Mg4B6O12Se (space group I-43m) by r2SCAN -> shear modulus 77.0 GPa, Young's modulus 201 GPa, Poisson ratio 0.31, density 3.12 g/cm³, hydrostatic bulk modulus 174 GPa, universal anisotropy index 0.08
Re₂MnSr₄O₁₂ (space group R3̄m) by r2SCAN+U shifted to the HSE06 gap -> theoretical onset above band gap 0.06 eV, onset of direct absorption at 10 per μm 1.73 eV, direct absorption at 589 nm 5.7 per μm, efficiency of an ideal solar cell 0.5 μm thick by direct absorption 25.1 %
Y3Mg3CuAuAl (space group P-6) by r2SCAN (remark: metallic, and in good metals electrons carry most of the heat) -> bulk over shear modulus 1.92, longitudinal sound speed 4.67 km/s, transverse sound speed 2.59 km/s, mean sound speed 2.88 km/s, Debye temperature 303 K, minimum lattice thermal conductivity 0.68 W/(m K)
AuPd₇As₂ (space group I4/mmm) by r2SCAN -> states at Fermi level with spin-orbit coupling 0.50 per eV per atom
WTa₃B₄ (space group Pm) by r2SCAN -> unscreened plasma energy of free electrons 5.24 eV, least unscreened plasma energy over polarisations 4.57 eV, sunlight absorbed by an opaque piece 42 %, daylight through a 10 nm film 24 %, width of hyperbolic range 0.00 eV, mean interband ε2 from 800 to 2500 nm 34
Ga₂Cu₂Ni₅ (space group C2/m) by r2SCAN -> bulk modulus 182 GPa
SnRhMg (space group P6̄2m) by r2SCAN -> permittivity at 633 nm (ε1) -6.2, permittivity at 633 nm (ε2) 15
Al₄Co₂Sc₅ (space group Pbam) by r2SCAN -> elastic constant (C11) 157 GPa, elastic constant (C12) 51.7 GPa, elastic constant (C13) 61.2 GPa, elastic constant (C22) 175 GPa, elastic constant (C23) 55.4 GPa, elastic constant (C33) 143 GPa